Simulation summary

1. nickel manganese fluoride (Ni₂MnF₆) (P4₂/mnm): r²SCAN+U+rVV10 V/N 11.7 Å^3/atom
2. LiCr2O4 (Imma): r²SCAN+U V/N 9.6 Å^3/atom